Simulation summary

When RuTa2N in P-6m2, no. 187 is calculated with BLYP, the calculated electronic band gap is 0.0 eV.
We ran r2SCAN on CsSrCO3F in P-6m2 (+0.75% biaxial strain in the (11-20) plane) and found that its calculated electronic band gap is 4.9 eV.
When Li2GeSSe2 in Imm2, no. 44 is calculated with HSE06, the calculated electronic band gap is 1.2 eV.
We ran HSE06 on SrGe2 (strontium digermanide) in I41/amd, no. 141 and found that its calculated electronic band gap is 0.0 eV.
When Ag2Ga2S3Te in P3m1 (on the lattice of In2Ga2S3Te) is calculated with HISS+SOC, the calculated electronic band gap is 0.0 eV.
When InCu2 in C2/c, no. 15 (-1.2% biaxial strain in the (010) plane) is calculated with PBEsol+D3(BJ), the calculated electronic band gap is 0.0 eV.
When HfSrN2 in P4/nmm, no. 129 is calculated with ωB97X, the calculated electronic band gap is 7.3 eV.
We ran HSEsol on CdZnBe2S4 in Pc, no. 7 (on the lattice of Be2ZnCdSe4) and found that its calculated electronic band gap is 3.4 eV.
When Ta2ZrC in P63/mmc, no. 194 is calculated with HSE12s+SOC, the calculated electronic band gap is 0.0 eV.
When AgCo2Y in P4/mmm, no. 123 is calculated with PBEsol+DMFT, the calculated electronic band gap is 0.0 eV.
When ZnSnSeO6 in P312 (on the lattice of CdSnSeO6) is calculated with DD-RSH-CAM, the calculated electronic band gap is 3.9 eV.
We ran r2SCAN on In3Au2CuNi3Pd3 in P-1, no. 2 and found that its calculated electronic band gap is 0.0 eV.
We ran HSE06 on AgTl2GaF6 in P-3m1 and found that its calculated electronic band gap is 5.0 eV.
When VMoP in P-62m, no. 189 (on the lattice of NbVP) is calculated with r2SCAN, the calculated electronic band gap is 0.0 eV.
When MgTiZn in P4/nmm (on the lattice of MgHfZn) is calculated with HSE06, the calculated electronic band gap is 0.0 eV.
When Mo2WNbTa2 in Cmmm, no. 65 is calculated with LDA+SOC, the calculated electronic band gap is 0.0 eV.